Calculated properties

According to r2SCAN meta-GGA, substitutional Ru at the Al site of the Σ5 (310)[001] symmetric tilt grain boundary in CsCl-type RhAl (1 solute atom per 0.84 nm²) (remark: not checked against measurements; a lower, rearranged form isn't counted) has an energy change on moving the solute from a substitutional site in bulk RhAl to the most stable segregation site of -1.19 eV.